PBEsol+DMFT run on hexagonal FeGe (P6/mmm), Be_Ge defect (site 2 of 2), 1-in-18 replacement finished: largest local d moment surviving at long times in the paramagnet = 1.066 μ_B, maximum short-time (τ = 0) d-shell moment = 1.933 μ_B
PBEsol+DMFT run on tetragonal Cu2ZnSnS4 (I-42m), Ru_Zn defect, 1-in-5 replacement finished: largest local d moment surviving at long times in the paramagnet = 0.909 μ_B, maximum short-time (τ = 0) d-shell moment = 1.644 μ_B
PBEsol+DMFT run on cubic Ti3Si (Pm-3n) finished: largest local d moment surviving at long times in the paramagnet = 0.256 μ_B, maximum short-time (τ = 0) d-shell moment = 1.665 μ_B, quasi-particle mass in units of the bare band mass = 1.248
PBEsol+DMFT run on Mg2VIn3S8 (R-3m), neutral Mg interstitial, 28-atom cell finished: largest local d moment surviving at long times in the paramagnet = 2.925 μ_B, maximum short-time (τ = 0) d-shell moment = 3.069 μ_B
PBEsol+DMFT run on ferberite (FeWO4) (P2/c) finished: largest local d moment surviving at long times in the paramagnet = 3.801 μ_B, maximum short-time (τ = 0) d-shell moment = 3.832 μ_B
PBEsol+DMFT run on orthorhombic NiPtAl2O8 (Pmmm) finished: largest local d moment surviving at long times in the paramagnet = 0.024 μ_B, maximum short-time (τ = 0) d-shell moment = 1.206 μ_B, quasi-particle mass in units of the bare band mass = 1.008
PBEsol+DMFT run on ZrMoN (P4/nmm), (100) surface, 4.8 Å film finished: largest local d moment surviving at long times in the paramagnet = 0.294 μ_B, maximum short-time (τ = 0) d-shell moment = 1.822 μ_B, quasi-particle mass in units of the bare band mass = 1.125
PBEsol+DMFT run on orthorhombic MgPdF4 (Cmmm), (010)-oriented surface, slab thickness = 10.0 Å finished: largest local d moment surviving at long times in the paramagnet = 1.891 μ_B, maximum short-time (τ = 0) d-shell moment = 1.920 μ_B